[r2SCAN] GaN (space group P63mc), Ga vacancy at the perfect basal screw dislocation, Burgers vector 1/3⟨11-20⟩, line along ⟨11-20⟩, core structure: shuffle set, in the middle of a six-membered ring, one defect per 12.7 Å of line: distance of its best site from the core's centre (charge 0) = 1.7 Å